## LaScNb<sub>2</sub>Si<sub>2</sub> (lanthanum scandium niobium silicide) (Ima2, #46)
DFT-r2SCAN results
formation enthalpy: -0.60 eV atom⁻¹

## AgCu intermetallic (P4/mmm, #123)
WC results
electronic density of states near the Fermi level (within about 0.2 eV): 0.285 states/eV per atom

## Mg<sub>2</sub>SiO<sub>4</sub> (magnesium orthosilicate) (P-3m1, #164)
MGGAC results
calculated band gap: 6.12 eV
experiment: Mg2SiO4 (forsterite, Pnma): band gap = 8.8 eV

## Ti<sub>2</sub>CrZn intermetallic (P4/mmm, #123)
DFT-PBEsol results
θ<sub>D</sub> from the mean sound velocity: 367.7 K

## ordered In<sub>0.875</sub>Ga<sub>0.125</sub>Se<sub>0.5</sub>S<sub>0.5</sub> (P3m1, #156)
PET-MAD-S 1.6+D3(BJ) (machine-learned potential) results
lowest optical phonon frequency at Γ (imaginary shown as negative): 12.92 cm-1

## Pt<sub>2</sub>Zn<sub>4</sub>InSi (platinum zinc indium silicide) (P-6m2, #187)
PET-OMAD-S (machine-learned potential) results
G<sub>Hill</sub>: 25.21 GPa
isotropic Young's modulus in the Voigt–Reuss–Hill (VRH) scheme: 70.94 GPa
elastic constant C<sub>11</sub>: 190.3 GPa
elastic constant C<sub>12</sub>: 157.2 GPa
elastic constant C<sub>13</sub>: 57.59 GPa
elastic constant C<sub>33</sub>: 224.2 GPa

## Au<sub>2</sub>Se (gold selenide) (P-3m1, #164)
optPBE-vdW results
bulk elastic modulus: 90 GPa

## SbP<sub>3</sub>N<sub>4</sub> (Cm, #8)
PET-OMat-S (machine-learned potential) results
remark: without LO-TO splitting
highest-frequency Γ mode without LO–TO splitting: 1028 cm-1

## NaCd<sub>2</sub>InS<sub>4</sub> (sodium cadmium indium sulfide) (I-42m, #121), on the lattice of AgCd2InS4
DFT-HSE06 results
calculated band gap: 2.72 eV

## FeNiMn<sub>2</sub>O<sub>6</sub> (iron nickel manganese oxide) (R3, #146)
DFT-PBEsol results
remark: not the ground state; doubtful: the cell isn't fully relaxed
volume: 9.4 A^3/atom

## Co3Pt (I4/mmm)
DFT-PBEsol results
remark: doubtful
magnetocrystalline anisotropy energy (MAE, easy axis positive): -0.163 meV atom⁻¹
magnetocrystalline anisotropy energy per unit volume (positive values favor an easy axis): -2.236 MJ/m³
experiment: Co3Pt (hexagonal, P63/mmc): magnetic anisotropy constant = 2 MJ/m³

## GeSi<sub>3</sub>C<sub>3</sub>Sn (P3m1, #156), -2% uniaxial strain along [0001]
PBEsol+SOC results
electronic density of states near the Fermi level (within about 0.4 eV): 0.117 states/eV per atom